{"formula": "trigonal Nd₂CN₂O₂", "sg": "No. 164", "xc": "DFT (r2SCAN)", "ΔE_f [eV per atom]": -2.35}
{"formula": "NaGe6", "sg": "Cmcm", "xc": "DFT-PBEsol", "ΔE_f [eV per atom]": -0.01}
{"formula": "tetragonal CaMgP", "sg": "No. 139", "xc": "MACE-MPA-0 (machine-learned potential)", "ΔE_f [eV per atom]": -0.81}
{"formula": "Y6Ga2Al", "sg": "P-62m", "xc": "DFT (r2SCAN)", "ΔE_f [eV per atom]": -0.42}
{"formula": "Hf2CSe", "sg": "R3m", "xc": "hybrid DFT (HSE06)", "remark": "doubtful: it includes the strain energy of another functional's geometry", "ΔE_f [eV per atom]": -1.29}
{"formula": "monoclinic Hg₆Te₅Se", "sg": "No. 6", "xc": "DFT (r2SCAN)", "ΔE_f [eV per atom]": -0.19}
{"formula": "orthorhombic SrYCuSe₃", "sg": "No. 63", "xc": "MS-PBEl", "remark": "doubtful: it includes the strain energy of another functional's geometry", "ΔE_f [eV per atom]": -1.60}
{"formula": "monoclinic ordered Sn₀.₄Si₀.₂Ge₀.₄", "sg": "No. 8", "xc": "TM", "remark": "doubtful: it includes the strain energy of another functional's geometry", "ΔE_f [eV per atom]": 0.09}
{"formula": "monoclinic Tl₂HgBr₄", "sg": "No. 12", "xc": "AM05", "remark": "doubtful: it relaxed to a cell whose proportions differ from the given one's by over 8%", "ΔE_f [eV per atom]": -0.86}
{"formula": "orthorhombic CaTiO3", "sg": "Pnma", "experiment": "formation enthalpy = -3.4379 eV/atom (perovskite, 298 K)", "xc": "DFT-PBEsol", "ΔE_f [eV per atom]": -3.28}
{"formula": "orthorhombic nickel monogermanide", "xc": "PET-OMat-S (machine-learned potential)", "ΔE_f [eV per atom]": -0.29}
{"formula": "monoclinic Tl₆SePo₂", "sg": "No. 12", "xc": "r2SCAN-L", "remark": "doubtful: it includes the strain energy of another functional's geometry", "ΔE_f [eV per atom]": -0.27}
{"formula": "tetragonal Sc₄RhGa₃", "sg": "No. 123", "xc": "r2SCAN+SOC", "remark": "doubtful: it includes the strain energy of another functional's geometry", "ΔE_f [eV per atom]": -0.77}
{"formula": "trigonal MgZn₂N₂", "sg": "No. 164", "xc": "hybrid DFT (HSE06)", "ΔE_f [eV per atom]": -0.20}
{"formula": "orthorhombic Zr₃NbN₃", "sg": "No. 63", "xc": "SG4", "remark": "doubtful: it includes the strain energy of another functional's geometry", "ΔE_f [eV per atom]": -1.56}
{"formula": "Ge3Si2C", "sg": "P3m1", "xc": "BEEF-vdW", "remark": "doubtful: it includes the strain energy of another functional's geometry", "ΔE_f [eV per atom]": 0.40}